Calculated properties

Fm-3m K2SnCl6(110) on F-43m GaAs(110) / r2SCAN+rVV10 / work of separation per unit area: 0.377 J m-2 / shortest film–substrate distance: 2.25 Å / interfacial dipole shift: 0.00619 eV
CaMgC2O6(10-14) deposited on indium antimonide (111)A / r2SCAN+rVV10 with HSE06 band edges / valence band discontinuity ΔEv (positive if higher in CaMgC2O6): -4.18 eV / conduction band discontinuity ΔEc (positive if higher in CaMgC2O6): 2.93 eV
Gd3GaO6(110) deposited on germanium monosulfide (100), lattice match 2 / r2SCAN+rVV10 / work of separation per unit area: 0.668 J m-2 / shortest film–substrate distance: 1.99 Å / interfacial dipole shift: -1.61 eV
W3Ni on amorphous Al2O3 / r²SCAN (remark: a learned potential made the glass; this method failed a lab check: effective work function on HfO₂) / EWF: 4.16 eV